{"formula": "tetragonal SrAg2GaSn", "sg": "I4mm, no. 107", "xc": "DFT (PBEsol)", "mean density of states in a window of roughly ±0.4 eV centred on E_F [states/eV per atom]": 0.426}
{"formula": "PtGeTe", "sg": "Pca21", "case": "(100) surface, 12.5 Å film", "xc": "r2SCAN meta-GGA", "mean NN distance [Å]": 2.513, "slab thickness d between the centres of the outermost atoms [Å]": 11.19, "minimum interatomic distance [Å]": 2.346}